Computed values

Formula  Space group  Method  Result
Sc$_{2}$IrGa$_{8}$  P4/mmm  DFT-r2SCAN  imaginary part of the dielectric constant due to interband transitions at 0.5 eV 47; imaginary part of the dielectric constant due to interband transitions at 0.75 eV 39; imaginary part of the dielectric constant due to interband transitions at 1 eV 33; imaginary part of the dielectric constant due to interband transitions at 1.25 eV 37; imaginary part of the dielectric constant due to interband transitions at 1.5 eV 30; imaginary part of the dielectric constant due to interband transitions at 2 eV 29
LiNbTe$_{3}$O$_{12}$  P2  r2SCAN + spin-orbit coupling  r2SCAN band gap with spin-orbit coupling 2.57 eV